DFT results

When Mg1 Mo1 N4 Zn2 (I-42m, tetragonal) is calculated with r²SCAN, the powder d_eff is 20.0 pm/V, the maximum SHG coefficient d for parallel pump and harmonic polarizations is 27.4 pm/V and the Miller's rule coefficient Δ is 0.124 pm/V. We ran r²SCAN on Ag1 N1 O3 (R3c, rhombohedral) and found that its powder d_eff is 10.6 pm/V, its maximum SHG coefficient d for parallel pump and harmonic polarizations is 15.5 pm/V and its Miller's rule coefficient Δ is 0.745 pm/V. We ran r²SCAN on As2 O9 Te2 (Cc, monoclinic) and found that its powder d_eff is 2.63 pm/V, its maximum SHG coefficient d for parallel pump and harmonic polarizations is 4.70 pm/V and its Miller's rule coefficient Δ is 0.101 pm/V. When ordered Mg0.5Hg0.5S (Pmc21, orthorhombic) is calculated with r²SCAN, the powder d_eff is 10.3 pm/V, the maximum SHG coefficient d for parallel pump and harmonic polarizations is 18.9 pm/V and the Miller's rule coefficient Δ is 0.114 pm/V. We ran r²SCAN on KH4C2PO6 (P21) and found that its powder d_eff is 0.10 pm/V, its maximum SHG coefficient d for parallel pump and harmonic polarizations is 0.15 pm/V and its Miller's rule coefficient Δ is 0.045 pm/V. We ran r²SCAN on Ag2 O6 Te1 Ti1 (R3, rhombohedral) and found that its powder d_eff is 6.11 pm/V, its maximum SHG coefficient d for parallel pump and harmonic polarizations is 8.03 pm/V and its Miller's rule coefficient Δ is 0.087 pm/V. When α-Na2S2 is calculated with r²SCAN, the powder d_eff is 0.21 pm/V, the maximum SHG coefficient d for parallel pump and harmonic polarizations is 0.30 pm/V and the Miller's rule coefficient Δ is 0.013 pm/V. When Ag1 Bi5 S8 (F-43m, cubic) is calculated with r²SCAN, the powder d_eff is 28.9 pm/V, the maximum SHG coefficient d for parallel pump and harmonic polarizations is 39.5 pm/V, the refractive index is 3.079 and the Miller's rule coefficient Δ is 0.047 pm/V. When stillwellite-type PrGeBO5 (P31, trigonal) is calculated with r²SCAN, the powder d_eff is 1.02 pm/V, the maximum SHG coefficient d for parallel pump and harmonic polarizations is 1.48 pm/V and the Miller's rule coefficient Δ is 0.071 pm/V. We ran r²SCAN on HgCd4S5 (R3m) and found that its powder d_eff is 24.3 pm/V, its maximum SHG coefficient d for parallel pump and harmonic polarizations is 35.0 pm/V and its Miller's rule coefficient Δ is 0.174 pm/V. We ran r²SCAN on Ag1 Al1 O2 (R3m, rhombohedral) and found that its powder d_eff is 18.7 pm/V, its maximum SHG coefficient d for parallel pump and harmonic polarizations is 27.0 pm/V and its Miller's rule coefficient Δ is 0.272 pm/V. We ran r²SCAN on cubic RbClO4 (F-43m, cubic) and found that its powder d_eff is 0.37 pm/V, its maximum SHG coefficient d for parallel pump and harmonic polarizations is 0.51 pm/V, its refractive index is 1.437 and its Miller's rule coefficient Δ is 0.309 pm/V. In the lab, RbClO4 (Pnma) shows a refractive index of 1.4701 (at 589 nm).